Computed values

At the r2SCAN level, Mg substituting for Ru at the Σ3 (111)[1-10] symmetric tilt grain boundary in CsCl-type RuAl (substituting for Ru 1.2 Å from the boundary plane, one solute atom per 0.62 nm²) (remark: not checked against measurements) shows a bulk-to-segregation-site energy difference for the solute, substitutional in bulk RuAl as reference (negative = exothermic segregation) of 0.14 eV.